Simulation summary

H_i point defect near the interface of a-SiO2 on a-InGaZnO4, 1.9 Å from interface 2 in a-InGaZnO4, bonded to 1 O for q = +1 and to 1 O for q = -1 by DFT-HSE06 (remark: one site in one model; a metastable level; the glass itself may hold the carrier; the H stays a proton, with its electrons on the stack's own atoms; this method missed its lab check) -> Et − Ev (0/-1), a-InGaZnO4 2.15 eV, (0/-1) charge transition level below the CBM of amorphous InGaZnO4 0.47 eV, Et − Ev (0/-1), a-SiO2 3.31 eV, (0/-1) charge transition level below the CBM of amorphous SiO2 4.16 eV